With r2SCAN+rVV10 with HSE06 band edges, we obtain for I-43d Sc4C3(110) on Fd-3m Ge(110) a VBO (Sc₄C₃ relative to Ge) of 0.162 eV and a CBO (Sc₄C₃ relative to Ge) of 0.460 eV.

Calculations on trigonal SrMg₂Bi₂(0001) grown on rhombohedral NaYS₂(0001) with r2SCAN+rVV10 with HSE06 band edges yield a VBO (SrMg₂Bi₂ relative to NaYS₂) of 3.00 eV and a CBO (SrMg₂Bi₂ relative to NaYS₂) of 0.387 eV.

With r2SCAN+rVV10 with HSE06 band edges, we obtain for cubic ZnS(110) grown on monoclinic TaON(100) a VBO (ZnS relative to TaON) of 1.44 eV and a CBO (ZnS relative to TaON) of 1.76 eV.

Calculations on tetragonal AgLaOS(001) grown on tetragonal PbTiO₃(100) with r2SCAN+rVV10 with HSE06 band edges yield a VBO (AgLaOS relative to PbTiO₃) of 0.0550 eV and a CBO (AgLaOS relative to PbTiO₃) of -0.409 eV.

Calculations on cubic SrTiO₃(110) grown on orthorhombic MgSiN₂(100) with r2SCAN+rVV10 with HSE06 band edges yield a VBO (SrTiO₃ relative to MgSiN₂) of -1.40 eV and a CBO (SrTiO₃ relative to MgSiN₂) of -3.65 eV.

With r2SCAN+rVV10 with HSE06 band edges, we obtain for F-43m InAs(110) on P63/mmc MoTe2(0001) a VBO (InAs relative to MoTe₂) of 0.106 eV and a CBO (InAs relative to MoTe₂) of -0.812 eV.

With r2SCAN+rVV10 with HSE06 band edges, we obtain for P-4m2 AlInAs2(100) [zincblende (110)] on Pnma SrV2O6(001) a VBO (AlInAs₂ relative to SrV₂O₆) of 3.59 eV and a CBO (AlInAs₂ relative to SrV₂O₆) of 0.780 eV.

Calculations on monoclinic NdNbO₄(010) grown on TiO₂(100) [P4₂/mnm] with r2SCAN+rVV10 with HSE06 band edges (remark: 4f levels left out) yield a VBO (NdNbO₄ relative to TiO₂) of -0.396 eV and a CBO (NdNbO₄ relative to TiO₂) of 1.41 eV.

With r2SCAN+rVV10 with HSE06 band edges, we obtain for orthorhombic CaBr₂(100) grown on orthorhombic BaSiO₃(001) a VBO (CaBr₂ relative to BaSiO₃) of -0.168 eV and a CBO (CaBr₂ relative to BaSiO₃) of -0.743 eV.

Calculations on TiO₂(100) [P4₂/mnm] grown on tetragonal Si₃Ge(210) [diamond structure (310)] with r2SCAN+rVV10 with HSE06 band edges yield a VBO (TiO₂ relative to Si₃Ge) of -2.68 eV and a CBO (TiO₂ relative to Si₃Ge) of -0.135 eV.

Calculations on cubic SrF₂(111) grown on rhombohedral Al₂O₃(0001) with r2SCAN+rVV10 with HSE06 band edges yield a VBO (SrF₂ relative to Al₂O₃) of -2.11 eV and a CBO (SrF₂ relative to Al₂O₃) of -1.24 eV.

With r2SCAN+rVV10 with HSE06 band edges, we obtain for cubic PbS(100) grown on InSe(0001) [P6̄m2], coincidence cell 2 a VBO (PbS relative to InSe) of 1.26 eV and a CBO (PbS relative to InSe) of 0.601 eV.

With r2SCAN+rVV10 with HSE06 band edges, we obtain for rhombohedral RbHoS₂(101̄4) grown on cubic InP(110) (remark: 4f levels left out) a VBO (RbHoS₂ relative to InP) of -0.942 eV and a CBO (RbHoS₂ relative to InP) of 0.831 eV.

With r2SCAN+rVV10 with HSE06 band edges, we obtain for tetragonal AgAlTe₂(101) grown on tetragonal MgF₂(100), coincidence cell 3 a VBO (AgAlTe₂ relative to MgF₂) of 6.29 eV and a CBO (AgAlTe₂ relative to MgF₂) of -1.38 eV.

With r2SCAN+rVV10 with HSE06 band edges, we obtain for I41/amd BaCu2O2(001) on Fd-3m CoCr2O4(100) a VBO (BaCu₂O₂ relative to CoCr₂O₄) of 0.530 eV and a CBO (BaCu₂O₂ relative to CoCr₂O₄) of -0.739 eV.

With r2SCAN+rVV10 with HSE06 band edges, we obtain for cubic KI(110) grown on cubic Si(111), coincidence cell 4 a VBO (KI relative to Si) of -2.47 eV and a CBO (KI relative to Si) of 1.13 eV.

With r2SCAN+rVV10 with HSE06 band edges, we obtain for trigonal SrMg₂Sb₂(0001) grown on cubic BaO(100) a VBO (SrMg₂Sb₂ relative to BaO) of 2.72 eV and a CBO (SrMg₂Sb₂ relative to BaO) of 0.786 eV.

With r2SCAN+rVV10 with HSE06 band edges, we obtain for tetragonal InGaP₂(100) [zincblende (110)] grown on rhombohedral KNdS₂(101̄4) (remark: 4f levels left out) a VBO (InGaP₂ relative to KNdS₂) of 1.40 eV and a CBO (InGaP₂ relative to KNdS₂) of 0.110 eV.

With r2SCAN+rVV10 with HSE06 band edges, we obtain for cubic Ag₂O(100) grown on cubic NaBr(100) a VBO (Ag₂O relative to NaBr) of 1.83 eV and a CBO (Ag₂O relative to NaBr) of -2.47 eV.

Calculations on R-3m RbTmO2(0001) on Cmcm InBr(010) with r2SCAN+rVV10 with HSE06 band edges (remark: 4f levels left out) yield a VBO (RbTmO₂ relative to InBr) of 0.414 eV and a CBO (RbTmO₂ relative to InBr) of 4.22 eV.

With r2SCAN+rVV10 with HSE06 band edges, we obtain for Fm-3m NiO(100) on R-3m LiCoO2(10-14) a VBO (NiO relative to LiCoO₂) of 0.201 eV and a CBO (NiO relative to LiCoO₂) of 0.576 eV.

With r2SCAN+rVV10 with HSE06 band edges, we obtain for cubic SrO(100) grown on orthorhombic Gd₃GaO₆(110) (remark: 4f levels left out) a VBO (SrO relative to Gd₃GaO₆) of 1.03 eV and a CBO (SrO relative to Gd₃GaO₆) of 0.483 eV.

With r2SCAN+rVV10 with HSE06 band edges, we obtain for tetragonal AgAlTe₂(110) grown on rhombohedral GeTe(112̄0) a VBO (AgAlTe₂ relative to GeTe) of -0.716 eV and a CBO (AgAlTe₂ relative to GeTe) of 0.540 eV.

With r2SCAN+rVV10 with HSE06 band edges, we obtain for Fm-3m Li2O(111) on Fm-3m CaF2(111) a VBO (Li₂O relative to CaF₂) of 4.43 eV and a CBO (Li₂O relative to CaF₂) of 1.60 eV.

With r2SCAN+rVV10 with HSE06 band edges, we obtain for SiO₂(110) [I4̄2d] grown on monoclinic Ta₂O₅(111) a VBO (SiO₂ relative to Ta₂O₅) of -0.975 eV and a CBO (SiO₂ relative to Ta₂O₅) of 2.17 eV. In experiments on the interface of SiO2 with Ta2O5, the conduction band offset is 3.1 eV (in size, film).

With r2SCAN+rVV10 with HSE06 band edges, we obtain for cubic NaCl(100) grown on monoclinic Ba₂TiO₄(001) a VBO (NaCl relative to Ba₂TiO₄) of -0.888 eV and a CBO (NaCl relative to Ba₂TiO₄) of 0.0325 eV.

Calculations on hexagonal MoS₂(0001) grown on trigonal BaMg₂Sb₂(0001) with r2SCAN+rVV10 with HSE06 band edges yield a VBO (MoS₂ relative to BaMg₂Sb₂) of -1.21 eV and a CBO (MoS₂ relative to BaMg₂Sb₂) of -0.930 eV.

With r2SCAN+rVV10 with HSE06 band edges, we obtain for orthorhombic ZnCl₂(010) grown on tetragonal InGaSb₂(100) [zincblende (110)], coincidence cell 3 a VBO (ZnCl₂ relative to InGaSb₂) of -3.12 eV and a CBO (ZnCl₂ relative to InGaSb₂) of 2.33 eV.

Calculations on SiC(110) [F4̄3m] grown on cubic SnTe(110), coincidence cell 4 with r2SCAN+rVV10 with HSE06 band edges yield a VBO (SiC relative to SnTe) of -2.01 eV and a CBO (SiC relative to SnTe) of -0.0397 eV.

Calculations on rhombohedral CdCN₂(011̄2) grown on hexagonal GaN(112̄0) with r2SCAN+rVV10 with HSE06 band edges yield a VBO (CdCN₂ relative to GaN) of 0.378 eV and a CBO (CdCN₂ relative to GaN) of 0.776 eV.

Calculations on Pm-3m SrTiO3(110) on F-43m GaSb(110), fit 2 with r2SCAN+rVV10 with HSE06 band edges yield a VBO (SrTiO₃ relative to GaSb) of -2.64 eV and a CBO (SrTiO₃ relative to GaSb) of 0.0769 eV.

Calculations on tetragonal ZnSiAs₂(110) grown on cubic Si(110) with r2SCAN+rVV10 with HSE06 band edges yield a VBO (ZnSiAs₂ relative to Si) of -0.0880 eV and a CBO (ZnSiAs₂ relative to Si) of 0.490 eV.